* amorphous In-Zn oxide (In:Zn = 1:3), O atom (bonded to 2 In and 2 Zn at 1.97 to 2.24 Å), defect-free, quenched sample 5: HSE06 on r2SCAN geometries (remark: such values missed their lab check; a learned potential made the glass) quadrupole coupling C_Q of ¹⁷O 2.49 MHz
* an N vacancy with added F near the interface of Al2O3 on GaN(0001), 0.9 Å into the GaN from interface 2, the N face, (000-1), of GaN against Al2O3: r2SCAN meta-GGA (remark: one site in one model; a metastable level in HSE06; the same calculation in HSE06 missed its lab check) transition level above valence band of GaN (+1/0) 1.66 eV
* interstitial H defect near the a-SiO2/β-Ga2O3 interface with (-201) orientation, 5.2 Å into the β-Ga2O3 from interface 2, bonded to 1 O at charge +1, bonded to 2 Ga at charge -1: HISS (remark: one site in one model; a metastable level in HSE06; the H stays a proton, with its electrons on the stack's own atoms; the same calculation in HSE06 missed its lab check) transition level above valence band of β-Ga2O3 (0/-1) 3.75 eV
* Re cluster with 5 atoms on Rh(111), minimum-energy piled-up or vertical arrangement: DFT (PBEsol) shortest Re-Re distance within the cluster 2.45 Å, shortest distance to a surface Rh atom 2.46 Å, net Bader charge on the cluster 1.10 e, net Hirshfeld spin moment on the cluster 0.0 μB, adhesion energy against the free cluster frozen in this shape (positive if bound) 15.65 eV